When Y2InSi2 [P4/mbm] is calculated with DFT-r2SCAN, the ε_2^inter(0.5 eV) is 37, the ε_2^inter(0.75 eV) is 31, the ε_2^inter(1 eV) is 25, the ε_2^inter(1.25 eV) is 21, the ε_2^inter(1.5 eV) is 23 and the ε_2^inter(2 eV) is 24.